WFe3Sb4 in P2/m
functional: GGA-PBEsol
average Fe-site bond length (8 nearest neighbors): 2.595 Å